First-principles data

We ran DFT (LDA) on ScAlN2 (P4/mmm) (+2.4% uniaxial deformation along [110]) and found that its electron effective mass is 0.20 m₀.
We ran DFT-PBEsol on Ta3Ni (Pm-3m) and found that its N(E) within ~0.2 eV of E_F is 1.156 states/eV per atom and its average electron speed at the Fermi level is 3.657 10⁵ m/s.
We ran DFT-PBEsol on Ag2CuAl (P3m1) and found that its formation enthalpy is -0.02 eV per atom.
When AlB2N2P (P3m1) (-0.75% isotropic strain within the (0001) plane) is calculated with DFT (LDA), the strain energy per atom is 1.691 meV/atom and the mean biaxial stress (tension positive) is -3.791 GPa.